cesium rubidium yttrium iodide CsRb₂YI₆ in R3
functional: SOGGA
G_Hill: 2.64 GPa
aggregate Young's modulus Y (VRH): 7.22 GPa
single-crystal elastic constant C11: 15.23 GPa
single-crystal elastic constant C12: 10.56 GPa
single-crystal elastic constant C13: 7.50 GPa